Computed values

1. SiO2(101) (α-cristobalite, 4.9 single silanols/nm²), band of the O-H stretch of weakly hydrogen-bonded OH bonded to Si (one mode per cell) at the reacting site before the step O-H* + SiH3(NiPr2) → O-SiH3* + HNiPr2, cell area 1.6 nm²: r2SCAN+rVV10 (remark: such values missed their lab check in r2SCAN+rVV10) harm. freq. 3697 cm⁻¹, harmonic frequency with H replaced by D 2693 cm⁻¹